DFT results

* Ga4GeSb2Te(100) surface (I-42m, tetragonal), d_slab = 9.0 Å: PBEsol surface energy 0.8 J/m²
* LaCo2Zn5 (Immm), (010) surface, 10.8 Å film: PBEsol surface energy 1.3 J/m²